Computed values

Q: What does ωB97M-V//r2SCAN+rVV10 give for SiCl4 adsorbed on bare 4H-SiC(11-20) (coverage 0.93 per nm², reacted: split into SiCl3 (on C and Si) and Cl (on Si), 1 Si-Cl bond opened) (remark: the same calculation in r2SCAN+rVV10 missed its lab check; other products may be lower)?
A: The energy of reactive adsorption from the gas phase, negative for exothermic adsorption is -3.41 eV.

Q: What does r²SCAN give for Si on W's site in WN (Pm-3m) (remark: not checked against measurements)?
A: The solution energy of Si relative to bulk Si and bulk W is 2.49 eV.